## Si(100)-(2×1) slab fully F-capped at the dimers, one F per dimer atom, etch step (*Ge)2SiF2 → the surface without it + SiF2(g) (SiF2 leaving; once the site has reacted with 1 F2; Ge in place of two of the site's Si neighbours), 1.18 nm² cell
r2SCAN+rVV10 results
remark: the saddle covers only part of the step
zero-point correction to the activation barrier: -0.08 eV